First-principles data

1. a-InGaZnO4 (cooling rate 3 K/ps), O atom (bonded to 1 Ga and 3 Zn; 2.72 Å from the defect) at an O vacancy holding one H (charge +1; as H on metal; the missing O was bonded to 1 Ga and 3 Zn; nearest metals Ga at 1.8 Å, Zn at 1.9 Å, Zn at 2.9 Å, Zn at 3.1 Å and Ga at 3.3 Å): LAK on r2SCAN geometries (remark: such values missed their lab check; a learned potential made the glass; includes a lasting rearrangement of the glass) NQCC C_Q for ¹⁷O 1.70 MHz